one adsorbed Cu atom on an Al(111) substrate by transition-state theory on PBEsol with r2SCAN+rVV10's prefactor (remark: the same calculation in r2SCAN+rVV10 missed its lab check on barriers; the prefactor is assumed, and may be tenfold off) → exchange rate per path with a surface atom at 25 °C 30000 s⁻¹, exchange rate per path with a surface atom at 100 °C 1.2e+06 s⁻¹, exchange rate per path with a surface atom at 250 °C 7.7e+07 s⁻¹, exchange rate per path with a surface atom at 400 °C 7.8e+08 s⁻¹